Task: estimate the r2SCAN result for Ni26La3 (P-3m1, trigonal).
Answer: density 8.63 g/cm³, energy above competing phases 48 meV/atom, cohesive energy 4.68 eV/atom and states at Fermi level 0.81 per eV per atom

Q: What does r2SCAN give for ScGe (Cmcm, orthorhombic)?
A: The density is 5.12 g/cm³, the energy above competing phases is -41 meV/atom, the cohesive energy is 4.85 eV/atom and the states at Fermi level is 0.47 per eV per atom.

Task: estimate the r2SCAN result for Ge2C (Cmmm).
Answer: density 4.58 g/cm³, energy above competing phases 50 meV/atom, cohesive energy 5.07 eV/atom and states at Fermi level 0.01 per eV per atom

Task: estimate the r2SCAN result for Co2Ni2LaCa3N4 (Cmm2, orthorhombic).
Answer: density 4.98 g/cm³, energy above competing phases 29 meV/atom, cohesive energy 4.79 eV/atom and states at Fermi level 0.20 per eV per atom

Q: What does r2SCAN give for Mn3V2C3 (C2/m, monoclinic)?
A: The density is 6.05 g/cm³, the energy above competing phases is 71 meV/atom, the cohesive energy is 5.51 eV/atom and the states at Fermi level is 0.39 per eV per atom.

Task: estimate the r2SCAN result for CrLiK2H6 (P-3m1, trigonal).
Answer: density 1.70 g/cm³, energy above competing phases -27 meV/atom and cohesive energy 2.41 eV/atom

Q: What does vdW-DF3-opt2 give for rock-salt SnSe (Fm-3m)?
A: The density is 6.02 g/cm³ and the energy above competing phases is 6 meV/atom.
Measurements on SnSe (orthorhombic, Pnma) find a density of 6.174 g/cm³.

Q: What does r2SCAN+rVV10 give for IrCr2Se5 (P-1, triclinic)?
A: The density is 7.17 g/cm³, the cohesive energy is 4.17 eV/atom and the states at Fermi level is 0.378 per eV per atom.

Q: What does r2SCAN+U+rVV10 give for MnSeO3 (Pnma, orthorhombic)?
A: The density is 4.95 g/cm³.

Q: What does r2SCAN+rVV10 give for orthorhombic Pb3O4?
A: The density is 8.99 g/cm³, the energy above competing phases is -12 meV/atom and the cohesive energy is 4.16 eV/atom.
When Pb3O4 (P42/mbc) is measured, the density is 9.1 g/cm³ (298 K). When Pb3O4 (tetragonal, P42/mbc) is measured, the cohesive energy is 3.3927 eV per atom (0 K).

Task: estimate the r2SCAN+rVV10 result for SiTeO5 (C2/c).
Answer: density 4.55 g/cm³, energy above competing phases 36 meV/atom and cohesive energy 4.93 eV/atom

Q: What does r2SCAN give for Ta5F (P2/c, monoclinic) (spin-unpolarized)?
A: The density is 14.96 g/cm³, the cohesive energy is 7.38 eV/atom and the states at Fermi level is 0.911 per eV per atom.

Q: What does r2SCAN+rVV10 give for SnHfCuO5 (Cmc2_1, orthorhombic)?
A: The density is 7.87 g/cm³, the energy above competing phases is 105 meV/atom and the cohesive energy is 5.84 eV/atom.

Q: What does r2SCAN give for Fe2Tb3Si3 (Cmcm, orthorhombic)?
A: The density is 7.35 g/cm³, the energy above competing phases is 44 meV/atom and the states at Fermi level is 0.60 per eV per atom.

Task: estimate the r2SCAN+rVV10 result for In5ScS4 (P-3, trigonal).
Answer: density 4.79 g/cm³, energy above competing phases 57 meV/atom, cohesive energy 3.82 eV/atom and states at Fermi level 0.14 per eV per atom

Task: estimate the r2SCAN result for In2CoY (P2/m, monoclinic).
Answer: density 7.28 g/cm³, energy above competing phases 78 meV/atom, cohesive energy 3.78 eV/atom and states at Fermi level 0.54 per eV per atom

Task: estimate the r2SCAN+rVV10 result for RhP (Pbca).
Answer: density 7.54 g/cm³, cohesive energy 5.29 eV/atom and states at Fermi level 0.275 per eV per atom

Task: estimate the r2SCAN result for Gd2NbO5 (P4/n).
Answer: density 8.38 g/cm³ and cohesive energy 7.00 eV/atom

Task: estimate the r2SCAN result for BaSc2Sn3 (Pmma).
Answer: density 5.36 g/cm³, energy above competing phases 287 meV/atom, cohesive energy 3.77 eV/atom and states at Fermi level 0.72 per eV per atom

Q: What does r2SCAN+rVV10 give for Bi (I-43d, cubic)?
A: The density is 10.25 g/cm³, the energy above competing phases is 156 meV/atom, the cohesive energy is 2.37 eV/atom and the states at Fermi level is 0.80 per eV per atom.
When Bi (phase not stated) is measured, the density is 9.8 g/cm³ (solid phase). When Bi (rhombohedral, R-3m) is measured, the cohesive energy is 2.18 eV per atom.

Task: estimate the r2SCAN result for Zn2Fe2C (P-3m1, trigonal).
Answer: density 7.53 g/cm³, energy above competing phases 126 meV/atom, cohesive energy 3.87 eV/atom and states at Fermi level 0.25 per eV per atom

Q: What does r2SCAN+U give for Mg4Ni2GeO8 (I4/mmm)?
A: The density is 4.71 g/cm³ and the energy above competing phases is 12 meV/atom.

Q: What does r2SCAN give for Y9C (R-3m, rhombohedral) (spin-unpolarized)?
A: The density is 4.39 g/cm³, the cohesive energy is 4.51 eV/atom and the states at Fermi level is 1.631 per eV per atom.

Task: estimate the r2SCAN result for RhV6Hf (P2_1/m, monoclinic).
Answer: density 8.34 g/cm³, energy above competing phases 31 meV/atom, cohesive energy 5.20 eV/atom and states at Fermi level 1.05 per eV per atom